When a (1 1 0)-oriented surface of scandium monosilicide (ScSi) (Cmcm) (outer planes as cut: Si/Sc/Sc/Si at depths of 0.0/1.0/2.1/3.1 Å, axes: 4.0 × 9.9 × 3.7 Å) is calculated with r2SCAN+rVV10//rev-vdW-DF2 (remark: not checked against measurements), the WF is 4.9 eV.
We ran rev-vdW-DF2 on the reaction Ta((CH3)3CN)(N(CH3)2)3* + H* → Ta((CH3)3CN)(N(CH3)2)2* + HN(CH3)2* on Si-terminated TaSi2(10-12) (remark: this method puts whole depositions too far uphill) and found that its Δ_rE for separately adsorbed species is -1.16 eV.
When electron attachment to an isolated SiCl2(OSiH3) molecule with dissociation into neutral SiCl2 and the SiH3O⁻ anion is calculated with ωB97M-V//ωB97X-D3(BJ) (remark: not checked against measurements), the E_th (thermochemical, 0 K) is 0.44 eV.
When the reaction MoO2Cl2 → MoOCl2* + O* at a full inhibitor layer of acetic acid (bound by AcOH → C2H3O2* + ½ H2; 7.6 per nm²), less one molecule per cell, on bare (0001) face of ruthenium (1.57 nm² slab cell, gas phase at 10 Pa) is calculated with transition-state theory on optB88-vdW//r2SCAN+rVV10 (remark: not checked against measurements; an unconfirmed saddle; the adsorbed precursor is ionized, so this holds only at about one per cell; with estimated vibrations), the lg(k/s⁻¹) for the reaction starting from the adsorbed state, 400 °C is 6.6.
When the ligand transfer O* + SOCl2 → O-SOCl* + Cl*, which hands Cl to a top Ti atom (originally bonded to 5 O) on clean rutile TiO2(110) surface (1.15 nm² supercell) is calculated with HSE06-D3(BJ)//r2SCAN+rVV10 (remark: not checked against measurements; sensitive to the slab's thickness), the binding energy of the reactant on the surface before reaction (negative if bound) is -1.10 eV and the energy change from the separated reactants to the product is -2.29 eV.
When a free-standing (101) film of 6 cation layers cut from tetragonal (P42/nmc) HfO2 (indexed on a 3.6 × 3.6 × 5.2 Å cell, bare, doped with 1 Nb for Hf and 1 N for O per 45 Å² cell, dopants in the outermost cation layer) is calculated with r2SCAN+rVV10 (remark: not checked against measurements; the doped film is only metastable; the k-mesh can miss a band edge), the ionisation energy at the face closer to the dopants is 6.82 eV, the IP (far surface) is 6.91 eV, the electron affinity (EA) at the face closest to the dopants is 2.73 eV, the surface electron affinity on the side of the slab furthest from the dopant atoms is 2.82 eV and the calculated bandgap energy (counting any surface states) is 4.1 eV.
When a Pbcn HfO2 (110) slab in vacuum (6 cation layers) (pristine surface, indexed using lattice parameters 4.9, 5.7 and 5.2 Å) is calculated with r2SCAN on r2SCAN+rVV10 geometries (remark: not checked against measurements), the surface energy σ (mean of both faces) is 1.6 J/m2, the energy above the bulk monoclinic (P21/c) polymorph is 421.6 meV per cation, the ΔE_bulk of the parent phase relative to the m-phase (P21/c) is 92.7 meV per cation and the magnitude of the vacuum potential step across the slab is 0.00 eV.
When a Ga atom (bonded to 4 O; to 5 O without the defect; 3.70 Å from the defect) at interstitial H (charge -1; as H on metal; nearest metals Ga at 1.8 Å, Zn at 1.9 Å, In at 2.0 Å, Ga at 3.3 Å and Zn at 3.7 Å) in amorphous phase of In-Ga-Zn-O with 2:2:1 cation stoichiometry is calculated with LAK on r2SCAN geometries (remark: such values missed their lab check; a learned potential made the glass; usually not the lowest form at this charge), the ⁷¹Ga NMR quadrupolar coupling parameter C_Q is -9.9 MHz.
When the F-loss channel forming InF2⁻ in DEA to gaseous InF3 is calculated with B2GP-PLYP-D3(BJ)//ωB97X-D3(BJ) (remark: not checked against measurements), the E_th (thermochemical, 0 K) is 1.09 eV.
When O on the C site in 4H-carborundum (P63mc) (most stable geometry for each charge state) is calculated with HSE06 (remark: not checked against measurements), the ΔE_f (q = 0) at a hydrostatic volume change ΔV/V_0 = -1.5% is 52 meV, the ΔE_f (q = 0) at a hydrostatic volume change ΔV/V_0 = +1.5% is -56 meV, the ΔE_form (-2% biaxial strain, (001) plane, q = 0) is -8 meV, the ΔE_form (+2% biaxial strain, (001) plane, q = 0) is -115 meV, the strain-induced shift in formation energy for the lowest-energy defect orientation, uniaxial stress along [100], -1% strain, q = 0 is -129 meV and the strain-induced shift in formation energy for the lowest-energy defect orientation, uniaxial stress along [100], +1% strain, q = 0 is -85 meV.
We ran B2GP-PLYP-D3(BJ)//ωB97X-D3(BJ) on the I-loss channel forming LaI2⁻ in DEA to gaseous LaI3 (remark: not checked against measurements) and found that its E_th (thermochemical, 0 K) is 2.36 eV.
We ran HSE06 on r2SCAN geometries on an O atom (bonded to 1 In and 3 Zn; 3.95 Å from the defect) at interstitial H (charge +1; as a hydroxyl; nearest metals Zn at 2.5 Å, Zn at 2.5 Å, Zn at 2.5 Å, Zn at 2.6 Å and Zn at 2.7 Å) in amorphous In-Zn-O with In:Zn = 1:5 (remark: such values missed their lab check; a learned potential made the glass; the sign means little, as η is near 1) and found that its C_Q (e²qQ/h) of ¹⁷O is -1.75 MHz.
When SiHCl3 adsorbed on dried amorphous SiO2, with strained, exposed Si and 1.4 free OH per nm² (coverage 0.69 per nm², reacted: split into SiCl3 (on O) and H (on Si), 1 Si-H bond opened) is calculated with RPBE-D3//r2SCAN+rVV10 (remark: the same calculation in r2SCAN+rVV10 missed its lab check; one small patch, and a learned potential made the glass; the surface is metastable, as it has a lower form; other products may be lower), the adsorption energy with surface reaction, referenced to the gas-phase molecule (exothermic negative) is -1.49 eV.
We ran rev-vdW-DF2 on AlMe2Cl adsorbed on bare WC(0001), ending in W (molecular adsorption, coverage 1.14 nm⁻²) (remark: at best metastable, as a reacted form is lower in r2SCAN+rVV10) and found that its shortest bond from adsorbate Al to surface W is 2.72 Å.
We ran r2SCAN+rVV10 on polar o-HfO2 with 12.5% of the cations replaced by Te (zero stress, single Hf28Te4O64 SQS, single domain, axis 1 ∥ long axis, axis 3 ∥ P (fluorite reference)) (remark: not checked against measurements; functionals disagree widely) and found that its piezoelectric charge coefficient (d33) is -0.6 pm/V and its substrate-clamped piezoelectric response d33,f along c is -2.12 pm/V.
We ran LDA on wurtzite-structure GaN with 25% of its cation sites occupied by Sc ((0001) film, ε_xx = ε_yy = -2%, single SQS cell (Ga36Sc12N48)) (remark: not checked against measurements) and found that its static relative permittivity ε_r normal to c at constant strain is 10.33 and its c-axis static dielectric constant, strain-clamped is 11.91.